Computed values

compound & space group & system & theory & remark & isotropic ²⁷Al hyperfine coupling a [MHz] & axial ²⁷Al hyperfine coupling b (A∥ = a + 2b) [MHz] \\
\hline
aluminium nitride & - & Zr–Ca complex (Zr$_{\mathrm{Al}}$–Ca$_{\mathrm{Al}}$), charge +1, spin 1/2, about C1 symmetry, nucleus: Al with 4 N at 1.85 to 1.90 Å, 1.9 Å from the atom with the most spin, the lower in isotropic coupling's size of 2 such & DFT-HSE06 & the isotropic part lacks core polarization & -27.2 & 0.78 \\
theta-aluminium oxide & - & N–F complex (N$_{\mathrm{O}}$–F$_{\mathrm{O}}$), charge +1, spin 1/2, on the O site with 3 Al at a mean 1.83 Å and the O site with 3 Al at a mean 1.79 Å, about C1 symmetry, nucleus: Al with 3 O at 1.75 to 1.79 Å and 1 N at 1.84 Å, 1.84 Å from the atom with the most spin & PBEsol on HSE06 geometries & the isotropic part lacks core polarization & -29.2 & 0.81 \\
ordered Hf$_{0.5}$Zr$_{0.5}$O$_{2}$ & Pc, No. 7 & F–Al complex (F$_{\mathrm{O}}$–Al$_{\mathrm{Zr}}$), polar orthorhombic phase, Hf and Zr in alternate (001) planes, charge +1, spin 1/2, on the O site with 2 Hf and 1 Zr at a mean 2.11 Å, about C1 symmetry, nucleus: Al with 5 O at 1.87 to 1.97 Å, part of the defect, 1.89 Å from the atom with the most spin & DD-PBE0 on HSE06 geometries & a lower, rearranged state exists; the isotropic part lacks core polarization & -32.6 & 0.83 \\